Computed values

Calculations on the (11-20) face of AgI$_{5}$Na$_{4}$ (R-3m) (6.7 Å thick film) with HSE yield a mean distance to the nearest neighbour of 3.031 Å, a distance between the film's outermost nuclei of 4.672 Å and a shortest distance between two atoms of 2.789 Å.
Calculations on the (100) face of triuranium octaoxide (Cmmm) (3.5 Å thick film) with SevenNet-l3i5 (machine-learned potential) yield a surface energy of 0.63 J/m².
With r2SCAN+SOC, we obtain for a neutral C-site vacancy (next to 3 Hf and 3 Sc) in C$_{2}$HfSc$_{3}$Sn$_{2}$ (P3m1) (simulation box of 32 atoms) a density of states within about 0.4 eV of the Fermi level of 0.384 states/eV per atom.
Calculations on copper(I) dicyanamide (Cmcm) with HISS yield a computed widest gap near the Fermi level of 4.397 eV and a computed gap between filled and empty levels of 4.397 eV.
Calculations on Nb$_{5}$Ru (P4/mmm) with r²SCAN yield a volume of 17.2 Å³ per atom.
With SOGGA, we obtain for an atomically thin sheet of Cl$_{2}$PtTe an ionization potential of 6.73 eV.
With HSE, we obtain for GaRuScZr (P4mm) a density of states within about 0.2 eV of the Fermi level of 0.201 states/eV per atom and a mean Fermi velocity of 4.225 10⁵ m/s.
Calculations on the (101) face of SnV$_{8}$ (I4/mmm) (11.5 Å thick film) with r²SCAN yield a surface energy of 2.34 J/m².
Calculations on a Ni substitutional on Pd in Pd$_{3}$Pt$_{5}$ (R-3m) (1/12 substitution) with GGA-PBEsol yield a lattice constant a of 5.495 Å, a lattice constant c of 13.50 Å, a mean distance from the doped site to its 12 nearest neighbours of 2.716 Å and a change in volume per atom of -0.664 %.
Calculations on a Co substitutional on In in silver indium selenide (R-3m) (1/7 substitution) with HISS yield a computed widest gap near the Fermi level of 0.814 eV and a computed gap between filled and empty levels of 0.814 eV. In the lab, undoped AgInSe2 (chalcopyrite, I-42d) shows a band gap of 1.24 eV (300 K).
Calculations on Cu$_{4}$Pd$_{5}$W (P4/mmm) with EAM (force field) (remark: doubtful: it relaxed to a cell whose proportions differ from the given one's by over 8%) yield a lowest optical phonon at the zone centre (negative if imaginary) of 40.55 cm⁻¹.
With BEEF-vdW, we obtain for Se substituting for Te in Pd2MnTe4 (I41/amd) (1 in 16) (remark: doubtful: it includes the strain energy of another functional's geometry) a substitution energy of -0.10 eV.
Calculations on C$_{2}$TiV$_{2}$ (Immm) with GGA-PBEsol yield a lowest optical phonon at the zone centre (negative if imaginary) of 223.5 cm⁻¹.
With PET-OMat-S (machine-learned potential), we obtain for CoMnS3 (P21/m) a volume of 15.5 Å³ per atom.
With GGA-PBEsol, we obtain for a (100) slab of AuLaPtSi$_{2}$ (~11 Å thick, indexed on the ordered crystal's axes, outermost Au replaced by Pd) a mean distance to the nearest neighbour of 2.575 Å, a height between the outermost atoms of 8.783 Å and a distance from a replaced site to the nearest atom of the rest of the film of 2.460 Å.
Calculations on Ag$_{3}$Au$_{2}$ (C2/m) with r2SCAN+SOC yield a density of states within about 0.4 eV of the Fermi level of 0.251 states/eV per atom.